Relaxed structures from a DFT study of Si on La's site next to Sr on La's site in La2O3 (P-3m1)

They can include metastable forms, forms that only their symmetry keeps from distorting, and reference structures, such as a clean host or a free molecule. Many lattices were held, and may come from another functional. Learned potentials proposed many of the starting structures, and made any amorphous part.

A supercell with the defect (46 La, 72 O, 1 Si and 1 Sr atoms, charge -2), relaxed in r2SCAN:
120
Lattice="0 13.6321 0 11.8057 -6.816 0 0 -6.816 -12.254" pbc="T T T"
O 9.868 -10.214 -12.211
O 7.833 -6.821 -12.24
O 11.481 -0.279 -12.187
O 7.825 -0.034 -12.185
O 0.02 0.121 -12.24
O 3.928 0.164 -12.155
O 1.839 -3.002 -12.054
La 9.823 -7.963 -10.758
La 0.085 -4.463 -10.838
La 3.879 -4.466 -10.775
La 5.907 -1.104 -10.757
La 1.88 5.763 -10.79
La 5.895 -7.992 -10.747
La 7.8 -4.589 -10.738
La 11.759 -4.527 -10.71
La 1.967 -1.053 -10.725
La 9.82 -1.142 -10.725
La 7.921 2.241 -10.738
La 3.94 2.28 -10.713
O 7.84 -9.121 -10.114
O 5.81 -5.715 -10.094
O 9.806 -5.681 -10.084
O 7.828 -2.341 -10.107
O 3.956 -2.237 -10.066
O 5.924 1.161 -10.056
O 9.889 1.17 -10.082
O 1.942 1.275 -10.052
O 3.871 4.592 -10.122
O 11.778 -9.017 -10.041
O 1.974 -5.615 -10.024
O 0.018 4.538 -10.027
O 9.753 -7.981 -8.359
O 1.944 5.775 -8.361
O 5.895 -7.981 -8.316
O 7.806 -4.582 -8.303
O 0.022 -4.486 -8.318
O 3.942 -4.5 -8.262
O 5.961 -1.137 -8.337
O 9.805 -1.127 -8.258
O 7.919 2.263 -8.274
O 11.758 -4.543 -8.224
O 1.996 -1.04 -8.209
O 3.942 2.269 -8.232
La 9.912 1.156 -7.659
La 3.856 4.578 -7.662
La 11.784 -9.018 -7.646
La 5.862 -5.72 -7.64
La 9.798 -5.728 -7.619
La 7.876 -2.315 -7.645
La 3.97 -2.221 -7.635
La 5.933 1.124 -7.621
La 7.838 4.535 -7.635
La 0.032 4.583 -7.615
La 1.949 8.002 -7.638
La 1.927 1.226 -7.547
O 1.969 3.676 -6.323
O 11.525 -6.954 -6.231
O 0.005 6.891 -6.185
O 7.84 -6.868 -6.148
O 5.931 -3.392 -6.084
O 9.779 -3.45 -6.097
O 1.983 -3.314 -6.082
O 4.219 -0.116 -6.116
O 5.945 3.338 -6.094
O 9.897 3.438 -6.069
O 3.957 6.781 -6.13
O 7.872 -0.018 -6.048
O 1.935 1.166 -4.909
La 9.842 -7.988 -4.624
La 7.869 -4.577 -4.599
La 3.964 -4.54 -4.633
La 11.721 -4.52 -4.606
La 5.967 -1.158 -4.614
La 2.044 -1.116 -4.648
La 9.848 -1.115 -4.614
La 3.986 2.195 -4.643
La 7.907 2.254 -4.618
La 5.873 5.614 -4.567
La 2.013 5.69 -4.622
La 0.04 9.158 -4.607
O 0.024 4.585 -4.053
O 9.804 -5.733 -3.974
O 9.899 1.148 -3.954
O 3.923 4.395 -3.983
O 7.844 4.508 -3.951
O 5.901 7.909 -3.961
O 1.987 7.995 -4.011
O 3.946 -2.286 -3.921
O 7.945 -2.319 -3.926
O 0.126 -2.17 -3.872
O 5.951 1.146 -3.899
O 11.668 -4.461 -2.29
O 5.997 -1.193 -2.193
O 7.937 2.262 -2.163
O 9.808 5.636 -2.208
O 1.955 5.751 -2.234
O 0.037 9.143 -2.194
O 3.96 9.055 -2.21
O 7.883 -4.594 -2.125
O 9.881 -1.121 -2.147
O 2.251 -0.658 -2.109
O 3.679 1.735 -2.135
O 5.902 5.646 -2.136
La 9.924 -5.719 -1.522
La 4.02 -2.333 -1.514
La 7.944 -2.319 -1.508
La 6.006 1.076 -1.508
La 9.924 1.164 -1.504
Sr 3.85 4.398 -1.491
La 0.086 4.513 -1.545
La 7.864 4.528 -1.511
La 5.896 7.89 -1.501
La 1.982 7.956 -1.526
La 0.03 11.447 -1.465
Si 2.739 0.692 -1.153
O 4.08 -0.1 -0.208
O 1.978 10.387 -0.127
O 5.869 3.237 -0.014
O 9.914 3.412 -0.023
O 5.856 10.236 -0.016
